Simulation summary

Formula; Symmetry; System; Theory; Result
CdZnO2; R3m, no. 160; +1% biaxial strain in (0001), no Poisson relaxation; DFT-PBEsol; "average distance from each atom to its closest neighbor 2.025 angstrom; shortest Cd–X distance (X in the first shell) 2.163 angstrom; d_max from Cd to its first coordination shell 2.195 angstrom"
HfMnZn; Ama2, no. 40; lattice fixed to that of TaMnZn; DFT-PBE; "average distance from each atom to its closest neighbor 2.484 angstrom; average distance from the Hf site to its 16 nearest neighbors 2.917 angstrom"
MoVTe4; -; free-standing 2D crystal; DFT-PBEsol; "average distance from each atom to its closest neighbor 2.664 angstrom; thickness between the outermost atoms 3.684 angstrom; cell parameter a 3.476 angstrom; unit-cell edge length b 6.025 angstrom; average distance from the Te site to its 3 nearest neighbors 2.691 angstrom"
ScGaN2; C2/m, no. 12; +3% biaxial strain in (001), no Poisson relaxation; DFT-PBE; "average distance from each atom to its closest neighbor 2.188 angstrom; shortest Sc–X distance (X in the first shell) 2.179 angstrom; d_max from Sc to its first coordination shell 2.330 angstrom"
Ga2NSb; P3m1, no. 156; lattice fixed to that of Ga2NAs; DFT-PBE; "average distance from each atom to its closest neighbor 2.147 angstrom; average distance from the Sb site to its 4 nearest neighbors 2.496 angstrom"
SnGe5N8; Pm, no. 6; +2.4% biaxial strain in (001), no Poisson relaxation; DFT-PBEsol; "average distance from each atom to its closest neighbor 1.871 angstrom; shortest N–X distance (X in the first shell) 1.819 angstrom; d_max from N to its first coordination shell 2.044 angstrom"
TaNbC2; P-6m2, no. 187; +1.6% biaxial strain in (0001), no Poisson relaxation; DFT-PBE; "average distance from each atom to its closest neighbor 2.177 angstrom; shortest C–X distance (X in the first shell) 2.177 angstrom; d_max from C to its first coordination shell 2.213 angstrom"
InGaSe2; P3m1; +1.5% biaxial strain in the (0001) plane, other dimensions held; r2SCAN+D3(BJ); "average distance from each atom to its closest neighbor 2.561 angstrom; shortest Se–X distance (X in the first shell) 2.514 angstrom; d_max from Se to its first coordination shell 2.627 angstrom"
SrSnF2I2; -; sheet, on the lattice of CaSnF2I2; DFT (LDA); "average distance from each atom to its closest neighbor 2.704 angstrom; thickness between the outermost atoms 6.181 angstrom; average distance from the Sr site to its 4 nearest neighbors 2.422 angstrom"
BaSrTi2O6; P4/mmm, no. 123; uniaxially strained by +2% along [110], zero transverse strain; DFT-PBE; "average distance from each atom to its closest neighbor 2.166 angstrom; shortest Ti–X distance (X in the first shell) 1.991 angstrom; d_max from Ti to its first coordination shell 2.035 angstrom"
MgZn2Te3; P-4m2, no. 115; +2.25% [100]/[001] shear strain; DFT-PBEsol; "average distance from each atom to its closest neighbor 2.666 angstrom; shortest Mg–X distance (X in the first shell) 2.756 angstrom; d_max from Mg to its first coordination shell 2.776 angstrom"
Si5C4Ge; I-4m2, no. 119; uniaxially strained by +1.5% along [001], zero transverse strain; DFT-r2SCAN; "average distance from each atom to its closest neighbor 1.953 angstrom; shortest Ge–X distance (X in the first shell) 2.329 angstrom; d_max from Ge to its first coordination shell 2.329 angstrom"
GeScGaSe4; I-4m2; on the lattice of GeScSbSe4; DFT-PBEsol; "average distance from each atom to its closest neighbor 2.697 angstrom; average distance from the Ga site to its 6 nearest neighbors 2.747 angstrom"
TaNbCo6; P4/mmm, no. 123; +2.25% [110]/[001] shear strain; DFT-PBE; "average distance from each atom to its closest neighbor 2.546 angstrom; shortest Co–X distance (X in the first shell) 2.545 angstrom; d_max from Co to its first coordination shell 2.590 angstrom"
TaMnRuAl; F-43m, no. 216; -1.5% biaxial strain in (001), no Poisson relaxation; DFT (LDA); "average distance from each atom to its closest neighbor 2.567 angstrom; shortest Mn–X distance (X in the first shell) 2.567 angstrom; d_max from Mn to its first coordination shell 2.567 angstrom"
CdZn4S5; P3m1; +2% biaxial strain in the (0001) plane, other dimensions held; DFT-r2SCAN; "average distance from each atom to its closest neighbor 2.372 angstrom; shortest S–X distance (X in the first shell) 2.342 angstrom; d_max from S to its first coordination shell 2.559 angstrom"
NiRu; R-3m; on the lattice of NiCu; DFT-PBEsol; "average distance from each atom to its closest neighbor 2.472 angstrom; average distance from the Ru site to its 12 nearest neighbors 2.478 angstrom"
NbMnN; I41md, no. 109; +2% biaxial strain in (001), no Poisson relaxation; DFT-PBEsol; "average distance from each atom to its closest neighbor 2.008 angstrom; shortest Nb–X distance (X in the first shell) 2.113 angstrom; d_max from Nb to its first coordination shell 2.123 angstrom"
calcite-type ScBO3; R-3c; +2.4% shear strain between [0001] and [1-100]; DFT-PBEsol; "average distance from each atom to its closest neighbor 1.528 angstrom; shortest O–X distance (X in the first shell) 1.384 angstrom; d_max from O to its first coordination shell 1.384 angstrom"
PbSrHf2O6; Amm2, no. 38; lattice fixed to that of BaSrHf2O6; DFT-PBE; "average distance from each atom to its closest neighbor 2.151 angstrom; average distance from the Pb site to its 12 nearest neighbors 2.998 angstrom"
CdZn2SeTe2; Cm, no. 8; +2.4% biaxial strain in (010), no Poisson relaxation; DFT-r2SCAN; "average distance from each atom to its closest neighbor 2.606 angstrom; shortest Se–X distance (X in the first shell) 2.501 angstrom; d_max from Se to its first coordination shell 2.713 angstrom"
Mg2AsCl; R3m, no. 160; uniaxially strained by +2.25% along [0001], zero transverse strain; DFT-PBE; "average distance from each atom to its closest neighbor 2.556 angstrom; shortest As–X distance (X in the first shell) 2.481 angstrom; d_max from As to its first coordination shell 2.547 angstrom"
NaMnO2; P-1, no. 2; -3% biaxial strain in (001), no Poisson relaxation; DFT-PBEsol; "average distance from each atom to its closest neighbor 1.983 angstrom; shortest Na–X distance (X in the first shell) 2.277 angstrom; d_max from Na to its first coordination shell 2.366 angstrom"
GaAl3O6; R3; on the lattice of ScAl3O6; DFT-PBEsol; "average distance from each atom to its closest neighbor 1.903 angstrom; average distance from the Ga site to its 6 nearest neighbors 2.031 angstrom"
K2CuCl4; P4/mmm; on the lattice of K2PdCl4; DFT-r2SCAN; "average distance from each atom to its closest neighbor 2.548 angstrom; average distance from the Cu site to its 4 nearest neighbors 2.272 angstrom"
YGaN2; I41/amd, no. 141; lattice fixed to that of YInN2; DFT-PBE; "average distance from each atom to its closest neighbor 2.253 angstrom; average distance from the Ga site to its 6 nearest neighbors 2.361 angstrom"
ZnCTe2; R3m, no. 160; lattice fixed to that of HgCTe2; rev-vdW-DF2; "average distance from each atom to its closest neighbor 2.246 angstrom; average distance from the Zn site to the atoms in its nearest-neighbour shell 2.006 angstrom"
KCs3BrICl2; P4/mmm, no. 123; +1.5% [001]/[100] shear strain; DFT-PBEsol; "average distance from each atom to its closest neighbor 3.480 angstrom; shortest Cl–X distance (X in the first shell) 3.480 angstrom; d_max from Cl to its first coordination shell 3.584 angstrom"
SnPb2Ge3; I-4m2, no. 119; uniaxially strained by +4.5% along [100], zero transverse strain; DFT-PBEsol; "average distance from each atom to its closest neighbor 2.730 angstrom; shortest Ge–X distance (X in the first shell) 2.695 angstrom; d_max from Ge to its first coordination shell 2.782 angstrom"
Cu2InGaO4; P2/m; on the lattice of Cu2InAlO4; DFT-PBEsol; "average distance from each atom to its closest neighbor 1.869 angstrom; average distance from the Ga site to its 6 nearest neighbors 1.992 angstrom"
Cd2SeTe; R-3m, no. 166; +2.4% biaxial strain in (0001), no Poisson relaxation; DFT-PBEsol; "average distance from each atom to its closest neighbor 2.925 angstrom; shortest Te–X distance (X in the first shell) 3.028 angstrom; d_max from Te to its first coordination shell 3.028 angstrom"
antiperovskite Fe3RhN; -; +1% biaxial strain in (001), no Poisson relaxation; DFT-PBE; "average distance from each atom to its closest neighbor 2.094 angstrom; shortest Fe–X distance (X in the first shell) 1.924 angstrom; d_max from Fe to its first coordination shell 1.943 angstrom"